First-principles data

According to r2SCAN meta-GGA, a N interstitial in Al2Pt (Fm-3m) (stablest site, N surrounded by 4 Al atoms, host Pt shifted off lattice sites) has a Bader charge on N of -2.42 e and a N Bader volume of 19.3 Å³.
At the r2SCAN meta-GGA level, a Cd-for-Ga substitution neighboring a missing N atom in GaN (charge 0, atom: N with 3 Ga at 1.90 to 1.91 Å and 1 Cd at 2.24 Å, 2.2 Å from the defect) (remark: the vacancy's electrons may be shared out unevenly) shows a N Bader charge q (ground state) of -1.58 e and a Bader charge difference Δq of N (defective minus pristine crystal) of 0.03 e.
At the r2SCAN meta-GGA level, an N atom (bonded to 6 Ta at 2.17 to 2.29 Å; bonded to the added Ta; in the electrode's outer plane) at Ta on Al's site (2.4 Å into the amorphous Al2O3 from the electrode's outer plane) in a stack of amorphous Al2O3 layer between (001)-oriented TaN electrodes with an additional 4.8 oxygen atoms per square nanometre (remark: one small model of the interface; the stack has a lower, rebuilt form) shows a q_Bader(N) in the ground state of -1.78 e.
At the r2SCAN meta-GGA level, a Be-for-B substitution neighboring a Si-for-B substitution in h-BN (P63/mmc) (at the measured lattice, charge 0, atom: N with 1 B at 1.40 Å, 1 Be at 1.56 Å and 1 Si at 1.62 Å, 1.6 Å from the defect) shows a N Bader charge q (ground state) of -2.28 e and a Bader charge difference Δq of N (defective minus pristine crystal) of -0.06 e.
According to r2SCAN on r2SCAN+rVV10 geometries, an N atom (in C6H18HfN3; bonded to 2 C and Hf, and to Ga of the surface; one of 2 alike) of the adsorbed product of the step Hf(NMe2)4 → Hf(NMe2)3* + NMe2* on bare β-Ga2O3(010) (coverage 0.73 per nm²) (remark: the surface is metastable, as it has a lower form; the product may have lower forms) has a ground-state q_Bader(N) of -1.26 e, a N Bader charge (core-hole state, incl. hole charge) of -1.21 e, a Bader electron gain ΔN of the adsorbate in response to core ionization (overestimates the transferred charge) of 0.29 and a range of initial-state N 1s core-level shifts among like atoms (max − min) of 0.12 eV.
At the r2SCAN meta-GGA level, Hf on Al's site next to Hf on Al's site in wurtzite AlN (P63mc) (charge -2) shows a QTAIM charge of a single N atom 1.6 Å away from the defect centre of -2.14 e, a QTAIM charge of a single Al atom 2.4 Å away from the defect centre of 2.30 e, a QTAIM charge of a single Al atom 2.5 Å away from the defect centre of 2.38 e, an average Bader charge of 2 N atoms 2.6 Å from the defect center of -2.27 e, an average Bader charge of 2 N atoms 2.7 Å from the defect center of -2.29 e and a QTAIM charge of a single Al atom 3.1 Å away from the defect centre of 2.39 e.
At the r2SCAN on r2SCAN+rVV10 geometries level, an N atom (in C4H12HfN2; bonded to 2 C and Hf, and to Ga of the surface) of the adsorbed product of the step O-H* + O-Hf(NMe2)3* → (O)2Hf(NMe2)2* + HNMe2 (earlier: Hf(NMe2)4 binds at O-H and loses NMe2 as HNMe2) on amorphous InGaZnO4 with 6.9 OH per nm² (coverage 0.86 per nm²) (remark: one small patch, and a learned potential made the glass; the surface is metastable, as it has a lower form; the product may have lower forms) shows a ground-state q_Bader(N) of -1.22 e, a N Bader charge (core-hole state, incl. hole charge) of -1.18 e and a Bader electron gain ΔN of the adsorbate in response to core ionization (overestimates the transferred charge) of 0.34.
According to r2SCAN on r2SCAN+rVV10 geometries, an N atom (in C4H12NSi; bonded to 2 C and Si) of the adsorbed product of the step Si-H* + SiH2(NEt2)2 → Si-SiH2(NEt2)* + HNEt2 on Si0.5Ge0.5(100)(2×1) surface with one hydrogen atom bonded to each end of every dimer (surface concentration Γ = 0.82 nm⁻²) (remark: one random arrangement of the alloy; the product may have lower forms) has a ground-state q_Bader(N) of -1.56 e, a N Bader charge (core-hole state, incl. hole charge) of -1.35 e and a Bader electron gain ΔN of the adsorbate in response to core ionization (overestimates the transferred charge) of 0.64.
According to r2SCAN meta-GGA, N on O's site next to Sn on Hf's site in monoclinic HfO2 (P21/c) (charge +1, on the O site with 3 Hf at 2.04 to 2.14 Å, atom: N with 1 O at 1.51 Å, 1 Sn at 2.11 Å and 2 Hf at 2.20 Å, part of the defect) has a N Bader charge q (ground state) of -0.89 e.
According to r2SCAN on r2SCAN+rVV10 geometries, a surface N atom (bonded to 3 Si; 2.0 Å below the adsorbate-free surface's top heavy atom; one of 2 alike) beside intact adsorbed BCl3 on clean β-Si3N4(10-10) slab (surface concentration Γ = 0.76 nm⁻²) (remark: at best metastable, as a reacted form is lower; a bond of the surface opens) has a ground-state q_Bader(N) of -2.31 e, a N Bader charge (core-hole state, incl. hole charge) of -1.75 e and a range of initial-state N 1s core-level shifts among like atoms (max − min) of 0.06 eV.
At the r2SCAN on r2SCAN+rVV10 geometries level, a surface N atom (bonded to 2 H and Si, and to Al of the adsorbate; donating an H bond to N; 0.4 Å below the adsorbate-free surface's top heavy atom) beside the adsorbed product of the step N-H* + AlCl3 → N-AlCl2* + HCl on α-cristobalite SiO2(101) with 4.9 NH2 per nm² (coverage 0.61 per nm²) (remark: one of several forms of this termination; the surface is metastable, as it has a lower form; the product may have lower forms) shows a ground-state q_Bader(N) of -1.75 e and a N Bader charge (core-hole state, incl. hole charge) of -1.50 e.
According to r2SCAN on r2SCAN+rVV10 geometries, an N atom (in C6H16NSi; bonded to 2 C and Si, and to Cu of the surface) of reacted SiH3(NiPr2) (split into C6H16NSi (on Cu and O) and H (on Cu)) on clean Cu2O(111) slab (surface concentration Γ = 0.81 nm⁻²) (remark: another termination may be more stable; the surface is metastable, as it has a lower form; includes a rearrangement of the slab; other products may be lower) has a ground-state q_Bader(N) of -1.41 e, a N Bader charge (core-hole state, incl. hole charge) of -1.29 e and a Bader electron gain ΔN of the adsorbate in response to core ionization (overestimates the transferred charge) of 0.30.
At the r2SCAN on r2SCAN+rVV10 geometries level, an N atom (bonded to 2 C and Hf, and to Zr of the surface; one of 2 alike) of intact adsorbed Hf(NMe2)4 on monoclinic ZrO2(-111) hydroxylated to 4.5 bridged OH groups/nm² (surface concentration Γ = 0.75 nm⁻²) (remark: a bond of the surface opens) shows a ground-state q_Bader(N) of -1.28 e, a N Bader charge (core-hole state, incl. hole charge) of -1.20 e and a Bader electron gain ΔN of the adsorbate in response to core ionization (overestimates the transferred charge) of 0.21.
At the r2SCAN on r2SCAN+rVV10 geometries level, an N atom (in NH2; bonded to 2 H, and to Ti of the surface; accepting an H bond from O) of the adsorbed product of the step NH3 → NH2* + H* (NH3 dissociates at a bond to H) on bare rutile TiO2(110) (coverage 0.87 per nm²) (remark: the product may have lower forms) shows a ground-state q_Bader(N) of -1.28 e, a N Bader charge (core-hole state, incl. hole charge) of -1.23 e and a Bader electron gain ΔN of the adsorbate in response to core ionization (overestimates the transferred charge) of 0.42.
At the r2SCAN meta-GGA level, an N atom (bonded to 1 N at 1.40 Å and 4 Ti at 1.99 to 2.13 Å; 2.5 Å from the defect's centre; 0.3 Å into the electrode from the electrode's outer plane) at interstitial O (2.3 Å into the electrode from the electrode's outer plane) in a stack of TiN(001)/monoclinic HfO2(010)/TiN(001) capacitor (remark: one small model of the interface; the stack has a lower, rebuilt form; includes a wider rearrangement of the stack; atoms move off their sites) shows a q_Bader(N) in the ground state of -1.08 e.
According to r2SCAN on r2SCAN+rVV10 geometries, an N atom (bonded to 2 C and Ta, and to Al of the surface; N-C 1.49 Å, N-Ta 2.22 Å, N-surface Al 1.99 Å) of intact adsorbed Ta(NMe2)5 on pristine α-Al2O3(0001) (surface concentration Γ = 0.73 nm⁻²) (remark: partly dissociated, with a bond stretched by over 18%; at best metastable, as a reacted form is lower) has a ground-state q_Bader(N) of -1.38 e, a N Bader charge (core-hole state, incl. hole charge) of -1.27 e and a Bader electron gain ΔN of the adsorbate in response to core ionization (overestimates the transferred charge) of 0.12.
At the r2SCAN on r2SCAN+rVV10 geometries level, an N atom (in C4H12N2Si; bonded to 2 C and Si, and to Ir of the surface) of reacted SiH2(NMe2)2 (split into C4H12N2Si (on Ir and O), H (on O) and H (on Ir)) on Ir(111) with a quarter monolayer of O adsorbed at fcc hollows in a (2×2) pattern (surface concentration Γ = 0.98 nm⁻²) (remark: other products may be lower) shows a ground-state q_Bader(N) of -1.37 e, a N Bader charge (core-hole state, incl. hole charge) of -1.27 e and a Bader electron gain ΔN of the adsorbate in response to core ionization (overestimates the transferred charge) of 0.67.
According to r2SCAN meta-GGA, a N-for-O substitution neighboring an Y-for-Zr substitution in ordered Hf0.5Zr0.5O2 (Pc) (polar orthorhombic phase, Hf and Zr in alternate (001) planes, charge 0, on the O site with 2 Hf at 2.04 to 2.13 Å and 1 Zr at 2.17 Å, atom: N with 1 O at 1.55 Å, 2 Hf at 2.13 to 2.14 Å, 1 Y at 2.41 Å and 1 Zr at 2.83 Å, part of the defect) has a N Bader charge q (ground state) of -1.00 e.
At the r2SCAN on r2SCAN+rVV10 geometries level, an N atom (bonded to 2 C and Zr; one of 2 alike) of intact adsorbed Zr(NMe2)4 on clean Al(111) (surface concentration Γ = 0.91 nm⁻²) (remark: the hole is probably overscreened in this small cell; a charge-transfer final state, so the main line may lie higher) shows a N Bader charge (core-hole state, incl. hole charge) of -1.19 e and a Bader electron gain ΔN of the adsorbate in response to core ionization (overestimates the transferred charge) of 0.72.
According to r2SCAN on r2SCAN+rVV10 geometries, an N atom (in C8H24N4Ta; bonded to 2 C and Ta; accepting an H bond from N; one of 4 alike) of the adsorbed product of the step N-H* + Ta(NMe2)5 → N-Ta(NMe2)4* + HNMe2 on TiN(111) with a complete NH monolayer at the would-be N positions (surface concentration Γ = 1.08 nm⁻²) (remark: an idealized termination; the product may have lower forms) has a ground-state q_Bader(N) of -1.24 e and a range of initial-state N 1s core-level shifts among like atoms (max − min) of 0.34 eV.
According to r2SCAN on r2SCAN+rVV10 geometries, an N atom (bonded to H, C and Si, and to Si of the surface) of intact adsorbed SiH2(NHtBu)2 on bare C54-phase TiSi2(001) (surface concentration Γ = 0.64 nm⁻²) (remark: the thin slab distorts; the surface is metastable, as it has a lower form; at best metastable, as a reacted form is lower) has a ground-state q_Bader(N) of -1.60 e, a N Bader charge (core-hole state, incl. hole charge) of -1.42 e and a Bader electron gain ΔN of the adsorbate in response to core ionization (overestimates the transferred charge) of 0.53.
According to r2SCAN meta-GGA, a N interstitial in TiB2 (P6/mmm) (alternative low-energy configuration, N coordinated to 2 B and 3 Ti, 1.61 Å from the closest B site of the defect-free lattice) has a Bader charge on N of -1.92 e and a N Bader volume of 8.4 Å³.
According to r2SCAN on r2SCAN+rVV10 geometries, an N atom (bonded to 2 C and Hf) of intact adsorbed HfCp(NMe2)3 on bare (100)-oriented germanium surface with asymmetric dimers in a primitive (2×2) pattern (surface concentration Γ = 0.78 nm⁻²) (remark: partly dissociated, with a bond stretched by over 18%) has a ground-state q_Bader(N) of -1.28 e, a N Bader charge (core-hole state, incl. hole charge) of -1.19 e and a Bader electron gain ΔN of the adsorbate in response to core ionization (overestimates the transferred charge) of 0.33.
According to r2SCAN meta-GGA, an extra N atom in amorphous Ru72B28 (in one cell, at the highest saddle of the easiest endless path, with nearby atoms Ru 1.90, Ru 1.92, Ru 2.00, Ru 2.03, B 2.05 Å away) (remark: a learned potential made the glass) has a Bader charge on N of -1.00 e, an approximate partial volume of N of 7.1 Å³ and a max. host atom displacement (B moves most) of 0.78 Å.